Simulation summary

Formula & Symmetry & Theory & Result \\
\hline
InSc3B4 & #47 & r²SCAN & 3d-projected electron count per Sc site in the occupied bands 1.9; mean energy of the filled scandium 3d states measured from the Fermi level -2.29 eV; 5s-projected electron count per In site in the occupied bands 1.1; mean energy of the filled indium 5s states measured from the Fermi level -6.29 eV; 5p-projected electron count per In site in the occupied bands 2.3; mean energy of the filled indium 5p states measured from the Fermi level -2.82 eV \\
ZnPt8 & #139 & r²SCAN & worst-axis ρ_0λ 7.02 ×10⁻¹⁶ Ω m² \\
β-MoO3 & - & r²SCAN & stiffness matrix element C46 8.7 GPa \\
Ir6WV3 & #11 & r²SCAN & average QTAIM charge of V 1.27 e; average QTAIM charge of W 0.85 e; average QTAIM charge of Ir -0.77 e \\
C4H11ClSi & Pna21 & HSE & calculated bandgap energy 6.82 eV \\
Pd7CaSb2 & #139 & r²SCAN & R at λ = 450 nm 54 %; R at λ = 550 nm 53 %; R at λ = 633 nm 57 %; R at λ = 650 nm 57 % \\
CaNiTiP3O12 & #161 & r2SCAN+U & volume per atom 12.6 A^3/atom \\
BaCu4Ge2 & Cmmm & r²SCAN & minimum Cu–Ge interatomic distance 2.40 Å; minimum Ba–Ge interatomic distance 3.47 Å \\
Ca3BO3P & #194 & r²SCAN & hole effective mass in the ab plane 43 m_e; hole effective mass along c 0.57 m_e \\
Ni4NbZr4P4 & #87 & r²SCAN & calculated bandgap energy 0.00 eV \\
Rb2PdI2Br4 & I4/mmm & r2SCAN+rVV10 & splitting of the top two valence bands 0.00 eV \\
ReGa5 & Cmce & r²SCAN & volume per atom 17.9 A^3/atom \\